Computed values

Compound  Symmetry  Functional  Result
YSc3Cu2  Pmc21, orthorhombic  r2SCAN  Y 4d electron count per atom (filled states) 2.3; centroid of the occupied Y 4d PDOS (EF = 0) -1.47 eV; Sc 3d electron count per atom (filled states) 1.8; centroid of the occupied Sc 3d PDOS (EF = 0) -1.24 eV; Cu 3d electron count per atom (filled states) 9.7; centroid of the occupied Cu 3d PDOS (EF = 0) -3.42 eV
Ba3LaLuS6  R-3c  r2SCAN+rVV10  Ba 5p electron count per atom (filled states) 6.0; Ba 5p-band center vs. VBM (occupied states) -11.81 eV; La 5d electron count per atom (filled states) 1.8; La 4f electron count per atom (filled states) 0.2; La 4f-band center vs. VBM (occupied states) -0.96 eV; Lu 5d electron count per atom (filled states) 2.0
Cu2PtO4  C2/m  r2SCAN+U  Cu 3d electron count per atom (filled states) 9.2; Cu 3d-band center vs. VBM (occupied states) -4.13 eV; Pt 5d electron count per atom (filled states) 7.6; Pt 5d-band center vs. VBM (occupied states) -4.31 eV; O 2p electron count per atom (filled states) 5.0; O 2p-band center vs. VBM (occupied states) -4.39 eV
BaLa2Ru  R-3m, rhombohedral  r2SCAN  Ru 4d electron count per atom (filled states) 7.5; centroid of the occupied Ru 4d PDOS (EF = 0) -1.78 eV
La5Ni2Te  I4/mcm, tetragonal  r2SCAN  Te 5s electron count per atom (filled states) 1.6; centroid of the occupied Te 5s PDOS (EF = 0) -12.17 eV; Te 5p electron count per atom (filled states) 4.4; centroid of the occupied Te 5p PDOS (EF = 0) -4.04 eV
Mg5AgSn4  P4/mmm  r2SCAN  Ag 4d electron count per atom (filled states) 9.9; centroid of the occupied Ag 4d PDOS (EF = 0) -5.40 eV; Sn 5s electron count per atom (filled states) 1.8; centroid of the occupied Sn 5s PDOS (EF = 0) -7.20 eV; Sn 5p electron count per atom (filled states) 3.3; centroid of the occupied Sn 5p PDOS (EF = 0) -3.10 eV
Li3Sc3ZrS8  R-3m, rhombohedral  r2SCAN  Sc 3d electron count per atom (filled states) 1.6; Zr 4d electron count per atom (filled states) 2.6; S 3p electron count per atom (filled states) 4.9; S 3p-band center vs. VBM (occupied states) -2.13 eV
La8SnBi5  I-4, tetragonal  r2SCAN+rVV10  Sn 5p electron count per atom (filled states) 3.0; centroid of the occupied Sn 5p PDOS (EF = 0) -1.60 eV; Bi 6s electron count per atom (filled states) 1.6; centroid of the occupied Bi 6s PDOS (EF = 0) -10.91 eV; Bi 6p electron count per atom (filled states) 3.6; centroid of the occupied Bi 6p PDOS (EF = 0) -2.49 eV